Computed values

uncovered (-111) face of HfO2 in the monoclinic phase, one impact of a neutral 25 eV Ar atom, incident at 75° from the normal, on a line that passes 1.67 Å from Hf 0.9 Å below the top and 1.94 Å from O 0.4 Å below the top, slab at 0 K | r2SCAN molecular dynamics (remark: not checked against measurements; the total energy wasn't well conserved; the error in the total energy is over a tenth of the energy lost; one trajectory, not a mean) | final kinetic energy of the scattered Ar atom 23.47 eV | ratio of outgoing to incoming kinetic energy for scattered argon 93.9 %
α-cristobalite SiO2(101) with a single-silanol density of 4.9 nm⁻², band of the C-O stretch of CO bonded to Ru (the lower in wavenumber of 2 such; one mode per cell) at the reacting site before the step O-Ru(C5H5)(CO)2* + H2O → O-Ru(OH)(CO)2* + CpH (earlier: RuCpEt(CO)2 binds at O-H and loses Et as C2H6), 1.6 nm² cell | GGA-PBEsol (remark: not checked against measurements) | integrated IR absorption intensity per cell, polarised along the surface normal 40 km/mol
clean α-Al2O3(1-102) surface, C atom (bonded to 3 H and C) of intact adsorbed EtSH, coverage 0.82 per nm² | PBEsol ΔSCF on r2SCAN+rVV10 geometries (remark: not checked against measurements; at best metastable, as a reacted form is lower) | C 1s ΔBE vs. C bonded to 3 H and C in EtSH gas -0.41 eV
amorphous In-Zn oxide (In:Zn = 1:2), Zn atom (neighbours O at 1.97, 2.00 and 2.04 Å; H at 1.67 Å; nearest metal Zn at 2.79 Å; 1.67 Å from the defect) at an O vacancy holding one H (charge +1; as H on metal; the missing O was bonded to 4 Zn; nearest metals Zn at 1.9 Å, Zn at 1.9 Å, Zn at 2.4 Å, Zn at 3.1 Å and Zn at 3.2 Å) | HSE06 ΔSCF on r2SCAN geometries (remark: not checked against measurements; a learned potential made the glass; without the cell's charged background, about 0.2 eV higher per unit of positive charge) | ΔE_B(Zn 2p) with respect to the pristine-film Zn average 0.65 eV
In-Ga-O in the amorphous phase (In:Ga at. ratio 3:1), O atom (bonded to 3 In; 3.54 Å from the defect) at an O vacancy holding one H (charge -1; as H on metal; the missing O was bonded to 3 In and 1 Ga; nearest metals Ga at 1.7 Å, In at 1.9 Å, In at 2.4 Å, In at 2.5 Å and In at 3.6 Å) | HSE06 on r2SCAN geometries (remark: such values missed their lab check; a learned potential made the glass; it may ionize in a larger cell; metals trap two of the electrons, and in HSE06 such forms are almost never as stable as charge +1) | ¹⁷O NMR quadrupolar coupling parameter C_Q 5.87 MHz
CH3CH(CH3)OH adsorbed on Mo(110) precovered with 8.0 Cl per nm², 1.12 nm² cell | rev-vdW-DF2 (remark: this method missed its lab check on clean surfaces; the layer rearranges into a higher form than its reference, and a lower one may exist) | energy of adsorption (negative = exothermic) -0.47 eV | change in E_ads with respect to the pristine surface (positive = less strongly bound) 0.56 eV
anatase TiO2 co-doped with 1 La on Ti and 1 Cl on O sites per 16 formula units, lowest arrangement found, stress-free, space group P1, the ideal anatase cell's axes a ≤ b | LDA (remark: not checked against measurements; the cell is polar, so this may be a frozen ferroelectric's response; includes local shifts around the defects) | ionic polarization calculated from formal charges 6.8 μC cm⁻²
Si-I, Au_Si–Ge_Si complex, charge 0, spin 3/2, about C3v symmetry, nucleus: Si with 3 Si at 2.35 Å and 1 Ge at 2.38 Å, 3.96 Å from the atom with the most spin, mean of 3 alike | r2SCAN on HSE06 geometries (remark: the ground state is unsure) | spin density integrated over the atom's Voronoi cell 0.043 electrons